Simulation summary

a mean-field microkinetic model on optB88-vdW//rev-vdW-DF2 (worse than guessing on published processes) gives a thermal ALD recipe for Ni₂Al₃ that doses Ni(CH₂CHCH₂)₂ and then AlH₃(N(CH₃)₃) onto the Al-terminated Ni₂Al₃(101̄1) substrate (doses: 10 Pa for 2 s then 100 Pa for 10 s, with 5 s purges) (remark: this model missed its lab check; growth from the precursor alone may be false; the precursor already loosens a ligand as it lands; the model has no sink for the precursor's carbon, so any that stays limits growth; the cycles deposit an excess of the co-reactant's metal, off the film's composition, with solid Al4C3 favoured; the co-reactant alone keeps depositing its own metal) a net Al growth per cycle (200 °C) of 500000 atoms/nm² and a net Ni growth per cycle (200 °C) of 1.8 atoms/nm².